Compound  Symmetry  Theory  Result
CaHfBi₂  R3m, rhombohedral  r²SCAN+rVV10  plasma frequency 2.76 eV; rms Fermi velocity 6.03 ×10⁵ m/s; resistivity times mean free path 40.9 ×10⁻¹⁶ Ω m²; lowest plasma frequency 2.62 eV; highest plasma frequency 2.83 eV; resistivity times mean free path along best axis 38.1 ×10⁻¹⁶ Ω m²
Y₃Al₂Sn₄  C2/m, monoclinic  DFT-r2SCAN  plasma frequency 2.98 eV; rms Fermi velocity 4.99 ×10⁵ m/s; resistivity times mean free path 29.5 ×10⁻¹⁶ Ω m²; lowest plasma frequency 2.66 eV; highest plasma frequency 3.42 eV; resistivity times mean free path along best axis 24.0 ×10⁻¹⁶ Ω m²
Mn₂CrGa  P4/mmm, tetragonal  DFT-r2SCAN  plasma frequency 4.62 eV; rms Fermi velocity 5.16 ×10⁵ m/s; resistivity times mean free path 13.4 ×10⁻¹⁶ Ω m²; lowest plasma frequency 4.05 eV; highest plasma frequency 5.59 eV; resistivity times mean free path along best axis 9.82 ×10⁻¹⁶ Ω m²
CaLa₂Pt₄Ge₃  P4̄m2, tetragonal  DFT-r2SCAN  plasma frequency 3.62 eV; rms Fermi velocity 4.34 ×10⁵ m/s; resistivity times mean free path 17.3 ×10⁻¹⁶ Ω m²; lowest plasma frequency 3.13 eV; highest plasma frequency 3.84 eV; resistivity times mean free path along best axis 15.1 ×10⁻¹⁶ Ω m²
NbPd₄Zn₅  P4/mmm, tetragonal  DFT-r2SCAN  plasma frequency 5.20 eV; rms Fermi velocity 7.00 ×10⁵ m/s; resistivity times mean free path 13.6 ×10⁻¹⁶ Ω m²; lowest plasma frequency 5.00 eV; highest plasma frequency 5.57 eV; resistivity times mean free path along best axis 11.9 ×10⁻¹⁶ Ω m²
In3Te  Imma  r²SCAN+rVV10  plasma frequency 4.78 eV; rms Fermi velocity 8.05 ×10⁵ m/s; resistivity times mean free path 18.4 ×10⁻¹⁶ Ω m²; lowest plasma frequency 4.25 eV; highest plasma frequency 5.29 eV; resistivity times mean free path along best axis 15.0 ×10⁻¹⁶ Ω m²
Y3Co2In3  C2/m  DFT-r2SCAN  plasma frequency 2.04 eV; rms Fermi velocity 2.76 ×10⁵ m/s; resistivity times mean free path 34.6 ×10⁻¹⁶ Ω m²; lowest plasma frequency 1.51 eV; highest plasma frequency 2.56 eV; resistivity times mean free path along best axis 22.9 ×10⁻¹⁶ Ω m²
Sc₂Pt₅Au  Pbam, orthorhombic  DFT-r2SCAN  plasma frequency 3.32 eV; rms Fermi velocity 4.03 ×10⁵ m/s; resistivity times mean free path 21.6 ×10⁻¹⁶ Ω m²; lowest plasma frequency 2.95 eV; highest plasma frequency 3.76 eV; resistivity times mean free path along best axis 15.4 ×10⁻¹⁶ Ω m²
MgTi₂Ir₂  P4/mbm, tetragonal  DFT-r2SCAN  plasma frequency 4.15 eV; rms Fermi velocity 4.24 ×10⁵ m/s; resistivity times mean free path 13.4 ×10⁻¹⁶ Ω m²; lowest plasma frequency 3.69 eV; highest plasma frequency 4.35 eV; resistivity times mean free path along best axis 12.7 ×10⁻¹⁶ Ω m²
Zr₃AuAl₃Si₂  P6̄2m, hexagonal  DFT-r2SCAN  plasma frequency 2.04 eV; rms Fermi velocity 2.13 ×10⁵ m/s; resistivity times mean free path 31.6 ×10⁻¹⁶ Ω m²; lowest plasma frequency 1.98 eV; highest plasma frequency 2.14 eV; resistivity times mean free path along best axis 25.2 ×10⁻¹⁶ Ω m²
Hf₅Ru₄Cu  P4/mmm, tetragonal  DFT-r2SCAN  plasma frequency 3.81 eV; rms Fermi velocity 5.27 ×10⁵ m/s; resistivity times mean free path 19.5 ×10⁻¹⁶ Ω m²; lowest plasma frequency 2.96 eV; highest plasma frequency 4.18 eV; resistivity times mean free path along best axis 16.3 ×10⁻¹⁶ Ω m²
TlEu2Se3  Immm  r²SCAN+rVV10  plasma frequency 2.32 eV; rms Fermi velocity 2.31 ×10⁵ m/s; resistivity times mean free path 31.5 ×10⁻¹⁶ Ω m²; lowest plasma frequency 0.63 eV; highest plasma frequency 3.81 eV; resistivity times mean free path along best axis 14.8 ×10⁻¹⁶ Ω m²
La₂PtZn₄Ga₃  P4̄m2, tetragonal  DFT-r2SCAN  plasma frequency 4.30 eV; rms Fermi velocity 4.96 ×10⁵ m/s; resistivity times mean free path 15.5 ×10⁻¹⁶ Ω m²; lowest plasma frequency 4.26 eV; highest plasma frequency 4.32 eV; resistivity times mean free path along best axis 15.0 ×10⁻¹⁶ Ω m²
Zr₃Cu₄Zn₄  Immm, orthorhombic  DFT-r2SCAN  plasma frequency 4.25 eV; rms Fermi velocity 4.33 ×10⁵ m/s; resistivity times mean free path 13.1 ×10⁻¹⁶ Ω m²; lowest plasma frequency 2.37 eV; highest plasma frequency 6.05 eV; resistivity times mean free path along best axis 6.91 ×10⁻¹⁶ Ω m²
ZrTi3Cu2  P4mm  DFT-r2SCAN  plasma frequency 2.99 eV; rms Fermi velocity 3.34 ×10⁵ m/s; resistivity times mean free path 19.6 ×10⁻¹⁶ Ω m²; lowest plasma frequency 2.22 eV; highest plasma frequency 3.32 eV; resistivity times mean free path along best axis 16.1 ×10⁻¹⁶ Ω m²
YAuZn₄  P6̄m2, hexagonal  DFT-r2SCAN  plasma frequency 5.08 eV; rms Fermi velocity 7.18 ×10⁵ m/s; resistivity times mean free path 15.0 ×10⁻¹⁶ Ω m²; lowest plasma frequency 4.73 eV; highest plasma frequency 5.71 eV; resistivity times mean free path along best axis 12.8 ×10⁻¹⁶ Ω m²
LaCu₂GeN  Cmcm, orthorhombic  DFT-r2SCAN  plasma frequency 4.43 eV; rms Fermi velocity 5.84 ×10⁵ m/s; resistivity times mean free path 15.8 ×10⁻¹⁶ Ω m²; lowest plasma frequency 3.86 eV; highest plasma frequency 5.32 eV; resistivity times mean free path along best axis 11.4 ×10⁻¹⁶ Ω m²
BaMg₉Ag₃  C2/m, monoclinic  DFT-r2SCAN  plasma frequency 4.30 eV; rms Fermi velocity 5.78 ×10⁵ m/s; resistivity times mean free path 16.8 ×10⁻¹⁶ Ω m²; lowest plasma frequency 4.04 eV; highest plasma frequency 4.72 eV; resistivity times mean free path along best axis 14.9 ×10⁻¹⁶ Ω m²
Ta6W5Mn  Immm  DFT-r2SCAN  plasma frequency 4.60 eV; rms Fermi velocity 4.45 ×10⁵ m/s; resistivity times mean free path 11.2 ×10⁻¹⁶ Ω m²; lowest plasma frequency 4.02 eV; highest plasma frequency 5.46 eV; resistivity times mean free path along best axis 7.92 ×10⁻¹⁶ Ω m²
Zr₄RhPd₃  Pm, monoclinic  DFT-r2SCAN  plasma frequency 2.89 eV; rms Fermi velocity 2.96 ×10⁵ m/s; resistivity times mean free path 18.5 ×10⁻¹⁶ Ω m²; lowest plasma frequency 2.70 eV; highest plasma frequency 3.12 eV; resistivity times mean free path along best axis 16.2 ×10⁻¹⁶ Ω m²
La2IrCu3  Fmmm  DFT-r2SCAN  plasma frequency 3.50 eV; rms Fermi velocity 4.14 ×10⁵ m/s; resistivity times mean free path 18.0 ×10⁻¹⁶ Ω m²; lowest plasma frequency 2.91 eV; highest plasma frequency 3.97 eV; resistivity times mean free path along best axis 13.6 ×10⁻¹⁶ Ω m²
TiPd₆In₅  Cmmm, orthorhombic  DFT-r2SCAN  plasma frequency 3.77 eV; rms Fermi velocity 4.60 ×10⁵ m/s; resistivity times mean free path 18.2 ×10⁻¹⁶ Ω m²; lowest plasma frequency 2.78 eV; highest plasma frequency 4.44 eV; resistivity times mean free path along best axis 13.7 ×10⁻¹⁶ Ω m²
VFeGe  C2/m  DFT-r2SCAN  plasma frequency 2.66 eV; rms Fermi velocity 2.37 ×10⁵ m/s; resistivity times mean free path 17.6 ×10⁻¹⁶ Ω m²; lowest plasma frequency 2.15 eV; highest plasma frequency 3.08 eV; resistivity times mean free path along best axis 13.6 ×10⁻¹⁶ Ω m²
MnRh₂Zn  Fm3̄m, cubic  DFT-r2SCAN  plasma frequency 4.33 eV; rms Fermi velocity 4.13 ×10⁵ m/s; resistivity times mean free path 11.6 ×10⁻¹⁶ Ω m²